DFT results

compound, symmetry, case, theory, density of states within about 0.4 eV of the Fermi level [states/eV per atom]
cobalt monoselenide (CoSe), #164, "tellurium atom occupying a selenium lattice site (Te_Se), site fraction 1/18", r²SCAN+rVV10, 0.934
HfZrCGe, P-6m2, "W substituting for Zr, 1 in 8", rVV10, 0.400
SrIr, #62, -, PBEsol, 0.570
Y4Ru3In, #123, "gallium atom occupying an indium lattice site (Ga_In), site fraction 1/4", rMS-RPBEl, 0.547
CaIr4Si2, P42/mnm, "neutral Ir-on-Ca antisite, 28-atom cell", rev-vdW-DF2, 0.715
Hf2Nb2C3, P-1, -, r²SCAN+SOC, 0.305
BaGa3Si, #107, "neutral silicon vacancy (V_Si), 45 atoms/cell", PBEsol, 0.302
Ni6AuCu2Sn3, #139, "neutral interstitial hydrogen (H_i), 24 atoms/cell", r²SCAN, 0.497
ZrMoN2, #187, -, rMS-RPBEl, 0.392
Sc3Ge2, #148, -, HSE06, 0.473
ScHfTe4, #10, -, HSE06+D3(BJ), 0.292
La8AsSe4S3, #166, "strontium atom occupying a lanthanum lattice site (Sr_La) (next to 3 S and 3 Se), site fraction 1/16", r²SCAN, 0.491